First-principles data

[r2SCAN ΔSCF] sapphire (Al₂O₃), point defect Te_O, charge 0, atom: O with 4 Al at 1.80 to 2.25 Å, 2.8 Å from the defect (remark: such values missed their lab check): core-level O 1s binding-energy shift (relative to the perfect crystal) = -0.77 eV, initial-state part of the O 1s shift (relative to the perfect crystal) = -0.48 eV, final-state (screening) part of the O 1s shift (relative to the perfect crystal) = -0.29 eV
[PBEsol on r2SCAN geometries] amorphous SiO2 between Ru(0001) electrodes with 1.1 more O per nm², mean line of the regular O atoms 3 to 5.5 Å from the metal in the amorphous SiO2 in a stack (remark: one small model of the interface): standard deviation over atoms of the initial-state O 1s shift = 0.19 eV
[HSE06 on r2SCAN geometries] amorphous InGaZnO4, Zn atom (bonded to 6 O; to 4 O without the defect; 2.45 Å from the defect) at interstitial H (charge +1; as a hydroxyl; nearest metals Zn at 2.5 Å, Zn at 2.5 Å, In at 2.6 Å, In at 2.8 Å and In at 3.1 Å) (remark: such values missed their lab check; a learned potential made the glass; includes a lasting rearrangement of the glass): quadrupole coupling C_Q of ⁶⁷Zn = -21.3 MHz
[r²SCAN] cobalt silicide (CoSi₂) [Fm-3m], point defect Ge_Co: relaxation volume (192-site supercell) = 10.7 Å³, distance from the defect atom to the nearest Si atom = 2.50 Å, Bader charge of the Ge defect atom = -0.90 e
[HSE06 on r2SCAN geometries] amorphous In-Ga-Zn oxide (In:Ga:Zn = 2:2:1), Ga atom (bonded to 5 O; 3.83 Å from the defect) at interstitial H (charge +1; as a hydroxyl; nearest metals Ga at 2.3 Å, Ga at 2.4 Å, Ga at 2.6 Å, Zn at 2.7 Å and In at 2.7 Å) (remark: such values missed their lab check; a learned potential made the glass): quadrupole coupling C_Q of ⁷¹Ga = -9.3 MHz
[PBEsol ΔSCF on r2SCAN+rVV10 geometries] uncovered (110) face of tungsten, surface W atom (bonded to 10 W, and to In of the adsorbate; level with the adsorbate-free surface's top heavy atom; one of 4 alike) beside reacted InMe3 (split into CH3In (on W) and 2 × CH3 (on W)), θ = 0.88 nm⁻² (remark: its lab check passed, but had no case like this; other products may be lower): core-level W 4f7/2 binding energy (from the Fermi level, calibrated to one measured line) = 31.04 eV, core-level W 4f7/2 binding-energy shift (relative to the substrate's own line) = -0.35 eV
[HSE06 on r2SCAN geometries] In₂O₃ (amorphous), O atom (bonded to 3 In at 2.08 to 2.20 Å) (the lower in coupling of 2 such), defect-free quenched configuration #1 (remark: such values missed their lab check; a learned potential made the glass): quadrupole coupling C_Q of ¹⁷O = 3.06 MHz
[r2SCAN+rVV10] unpassivated Ru(0001) surface, reaction SiCl4 → SiCl3* + Cl* (dissociative adsorption), surface supercell of 1.01 nm² (remark: this method missed its lab check on barriers): activation barrier (from the adsorbed state) = 0.24 eV, transition-state energy (relative to the separated reactants) = -0.57 eV, overall barrier (largest rise from any state to a later one) = 0.24 eV